Simulation summary

| compound | symmetry | theory | result |
|---|---|---|---|
| NiAu4Zn3 | P4/mmm | r²SCAN | EFG tensor eigenvalue V_zz for Ni 1.49 ×10²¹ V/m²; Ni quadrupolar asymmetry parameter η_Q 0.00; absolute value of the nuclear quadrupole coupling constant of nickel 5.84 MHz; Ni NQR frequency ν_NQR (highest line) 2.92 MHz |
| CuZnSe2 | No. 31 | r²SCAN | visible light transmittance of a 10 nm film 88 %; energy width ΔE of the hyperbolic window 0.00 eV; ⟨ε_2^inter⟩ (800–2500 nm) 11 |